Computed values

Al₂O₉Sr₄Tl (I4/mmm) by r2SCAN -> permittivity at 633 nm (ε1) 3.9, permittivity at 633 nm (ε2) 1.4
Au₃O₂Rb₉ (P3̄m1) by r2SCAN -> permittivity at 633 nm (ε1) 1.5, permittivity at 633 nm (ε2) 1.2
BaGa2Ge2 (P-3m1) by r2SCAN -> permittivity at 633 nm (ε1) 11, permittivity at 633 nm (ε2) 13
MoPt₃Zn₂ (P4/mmm) by r2SCAN -> permittivity at 633 nm (ε1) -2.8, permittivity at 633 nm (ε2) 27